Computed values

Crystal & Symmetry & Case & Functional & Remark & Result \\
\hline
O$_{6}$ScY$_{3}$ & R-3, rhombohedral & - & an optimally tuned hybrid with spin-orbit coupling & - & calculated energy gap 7.1 eV \\
AsCsEuSe$_{3}$ & P2$_{1}$/c, monoclinic & (100) face & r²SCAN+rVV10 & - & IP 2.0 eV \\
FeRu & Pm-3m, cubic & - & r2SCAN & - & E$_{form}$ 0.0 eV per atom \\
In$_{2}$NbTi$_{3}$ & Cmmm, orthorhombic & (010) face & r2SCAN & on the Ti2NbIn side of (010), next to Nb and Ti & adsorption energy ΔE$_{ads}$ of NH$_{3}$ dissociated into neighboring fragments, calculated with r2SCAN -2.54 eV \\